First-principles data

crystal & space group & case & method & result \\
\hline
Sc$_3$ZnAl$_3$Ge$_2$ & P31m & Si incorporated on the Ge sublattice (SiGe), substituted fraction x = 1/6 & PET-OMat-S (machine-learned potential) & energy of substitution 0.1 eV \\
Sr$_2$Au & I4/mcm & - & HSE12s & mean density of states in a window of roughly ±0.4 eV centred on E$_F$ 0.667 states/eV per atom \\
CaAgCu$_4$ & F-43m & - & PBEsol & mean density of states in a window of roughly ±0.4 eV centred on E$_F$ 0.418 states/eV per atom \\
CoSi$_4$ & P3$_1$21 & As incorporated on the Si sublattice (AsSi) (site 2 of 3), substituted fraction x = 1/24 & HSE06 & mean density of states in a window of roughly ±0.4 eV centred on E$_F$ 0.161 states/eV per atom \\